Simulation summary

Q: What does LDA give for substitutional bismuth (Bi<sub>Se</sub>) in trigonal selenium (P3<sub>2</sub>21, #154) (3.7% Bi)?
A: The computed E<sub>gap</sub> (HOMO-LUMO) is 0.000 eV.

Q: What does GGA-PBEsol give for a (0 1 0) slab of manganese cobalt phosphide MnCoP (Pnma, #62) (3.4 Å film)?
A: The E<sub>surf</sub> is 2.5 J m-2.

Q: What does MACE-MPA-0 (machine-learned potential) give for a neutral Hg-on-Te antisite (next to 3 Cd and 1 Hg) in CdHgTe2 (R3m) (28-atom cell, from the pure elements)?
A: The defect formation energy is 1.8 eV.

Q: What does GGA-PBE give for a neutral Au vacancy in a sheet of AuInSe2 (36-atom cell, from the pure elements)?
A: The defect formation energy is -0.3 eV.

Task: estimate the r²SCAN result for ordered InTe<sub>0.5</sub>Se<sub>0.5</sub> (P6<sub>3</sub>mc, #186) (remark: doubtful: it includes the strain energy of another functional's geometry).
Answer: E<sub>f</sub> -0.6 eV/atom

Q: What does GGA-PBE give for antimony substituting for silicon (Sb<sub>Si</sub>) in willemite-II silicon nitride (16.7% Sb) (remark: doubtful)?
A: The M<sub>tot</sub> per cell is 0.391 μB and the largest single-site spin moment (m<sub>max</sub>) is 0.050 μB.

Task: estimate the GGA-PBEsol result for ordered Ge<sub>0.5</sub>Sn<sub>0.5</sub>Si<sub>2</sub>N<sub>4</sub> (Pm, #6).
Answer: electron effective mass m* 0.45 m0

Q: What does GGA-PBEsol give for a (1 1 0) slab of titanium vanadium germanide TiVGe<sub>4</sub> (F222, #22) (8.6 Å film)?
A: The magnetic moment is 0.2 Bohr magnetons per atom.